According to HSE06 ΔSCF on r2SCAN+rVV10 geometries, a C atom (bonded to 3 H and C) of intact adsorbed EtSH on clean β-Si3N4(0001) surface (coverage = 0.67/nm2) (remark: not checked against measurements; the surface is metastable, as it has a lower form; at best metastable, as a reacted form is lower) has a ΔE_B(C 1s) relative to C bonded to 3 H and C in C2H5SH(g) of 0.05 eV.

At the HSE06 ΔSCF on r2SCAN+rVV10 geometries level, an O atom (bonded to H and C; donating an H bond to O) of intact adsorbed tBuCOOH on hydroxylated monoclinic HfO2(-111), with 2.3 terminal OH and 2.3 bridging OH per nm² (coverage 0.76 per nm²) (remark: not checked against measurements; at best metastable, as a reacted form is lower) shows a core-level O 1s binding-energy shift (relative to O bonded to H and C in gaseous tBuCOOH) of -1.80 eV.

According to r2SCAN+rVV10//rev-vdW-DF2, W(110) with adsorbed SiH3OH (remark: the same calculation in rev-vdW-DF2 missed its lab check on binding energies; some starts fell apart, so it may be short-lived) has a ΔG_ads (harmonic approximation, 200 °C, 10 Pa) of -2.08 eV, a ΔG_ads (harmonic approximation, 300 °C, 10 Pa) of -1.82 eV and a ΔG_ads (harmonic approximation, 400 °C, 10 Pa) of -1.55 eV.

At the ωB97M-V//ωB97X-D3(BJ) level, the gas-phase dissociation BH(NEt2)⁺ → BH + NEt2⁺ (rearranged) (remark: not checked against measurements) shows a dissociation energy at 0 K of 3.69 eV.